Task: estimate the DD-PBE0 on HSE06 geometries result for molybdenum at an interstitial site (Moᵢ) in wurtzite gallium(III) nitride [P6₃mc] (charge +1, spin 1/2, about C3v symmetry, nucleus: Ga with 4 N at 1.93 to 1.95 Å, 3.78 Å from the atom with the most spin, mean of 3 alike) (remark: the isotropic part lacks core polarization).
Answer: gallium-69 contact hyperfine constant 27.4 MHz and ⁶⁹Ga anisotropic hyperfine parameter b (A∥ = a + 2b) 1.84 MHz

Task: estimate the r2SCAN on HSE06 geometries result for a germanium–carbon defect pair (GeGa–CO) in monoclinic gallia (charge 0, spin 1/2, on the Ga site with 4 O at a mean 1.84 Å and the O site with 3 Ga at a mean 1.87 Å, about C1 symmetry, nucleus: Ga with 1 C at 1.93 Å and 5 O at 1.97 to 2.20 Å, 1.93 Å from the atom with the most spin) (remark: the isotropic part lacks core polarization; in a test radical the isotropic part was over 25% off the all-electron value).
Answer: gallium-69 contact hyperfine constant -205 MHz and ⁶⁹Ga anisotropic hyperfine parameter b (A∥ = a + 2b) 4.84 MHz

Q: What does HSE06 give for a tellurium–arsenic defect pair (TeAs–AsGa) in zinc-blende gallium(III) arsenide (charge 0, spin 1/2, about C3v symmetry, nucleus: Ga with 4 As at 2.44 to 2.45 Å, 7.13 Å from the atom with the most spin, mean of 3 alike) (remark: rough, as it's sensitive to the k-mesh; the isotropic part lacks core polarization)?
A: The gallium-69 contact hyperfine constant is 28.8 MHz and the ⁶⁹Ga anisotropic hyperfine parameter b (A∥ = a + 2b) is 1.47 MHz.

Task: estimate the HSE06 result for a vacancy–nitrogen defect pair (VP–NP) in zinc-blende gallium(III) phosphide [F-43m] (charge 0, spin 1/2, about C1 symmetry, nucleus: Ga with 3 P at 2.38 to 2.48 Å, 3.94 Å from the atom with the most spin) (remark: this charge is never the stable one; the isotropic part lacks core polarization).
Answer: gallium-69 contact hyperfine constant 501 MHz and ⁶⁹Ga anisotropic hyperfine parameter b (A∥ = a + 2b) 14.3 MHz